| Formula | Space group | Case | Method | Remark | Surface energy [J/m²] |
|---|---|---|---|---|---|
| Hg2PBr | R3m | (11-20) surface, 4.3 Å film | PET-OMat-S (machine-learned potential) | - | 0.02 |
| PdAuSn₂ | P3̄m1 | (101̄0) surface, 11.0 Å thick film | PET-OMAD-S (machine-learned potential) | - | 0.79 |
| TiMoN2 | P-6m2 | (11-20) surface, 8.5 Å film | PBE | doubtful: it includes the strain energy of another functional's geometry | 2.73 |
| TaNbC₂ | P6̄m2 | (112̄0) surface, 6.1 Å thick film | PBEsol | - | 2.78 |